Computed values

RPBE on r2SCAN geometries gives Sn substituted at the Nb position in non-crystalline Ni₆₀Nb₄₀ (mean of the per-site values) (remark: the same calculation in r2SCAN missed its lab check; a learned potential made the glass; only 1 site gave a value; sites were chosen for an easy hop of the host's atom) an activation energy of the vacancy hop relative to that of Nb itself (difference in barriers minus vacancy binding) of -0.39 eV.